Crystal & Space group & Case & Functional & Remark & Result \\
\hline
Ba$_4$Mg$_4$AlGa$_3$ & I4mm & +1.5% uniaxial deformation along [110], cell otherwise fixed & DFT-PBEsol & - & elastic strain energy 0.904 meV per atom; longitudinal stress in uniaxial tension (+) or compression (−) 0.769 GPa \\
ZnWS$_4$ & P2/c & - & DFT-PBEsol & - & volume 20.4 Å³ per atom \\
C16H4Cl4N4 & P-1 & -0.5% biaxial strain in the (010) plane & r²SCAN+D3(BJ) & doubtful & reciprocal of the direction-averaged inverse hole effective mass 1.266 m_e \\
WRu$_2$Ni & P4/mmm & - & MACE-MPA-0 (machine-learned potential) & - & elastic constant C$_{44}$ 172.2 GPa; ν$_{VRH}$ 0.301; isotropic aggregate V$_P$ 6.116 km/s; polycrystalline transverse sound velocity 3.261 km/s; Debye temperature from elastic constants 455.2 K \\
CaAgBr$_4$ & I4/mcm & - & SevenNet-l3i5 (machine-learned potential) & - & formation energy -1.16 eV atom⁻¹ \\
HfTa$_6$P$_4$ & P-6m2 & - & DFT-r2SCAN & - & formation energy -0.78 eV atom⁻¹ \\
Sn$_3$Br$_2$I$_4$ & P-3m1 & - & DFT (LDA) & doubtful: it includes the strain energy of another functional's geometry & formation energy -0.89 eV atom⁻¹ \\
Rh$_7$Al & Fm-3m & - & BEEF-vdW & - & ν$_{VRH}$ 0.261; isotropic aggregate V$_P$ 6.011 km/s; polycrystalline transverse sound velocity 3.420 km/s; Debye temperature from elastic constants 467.6 K \\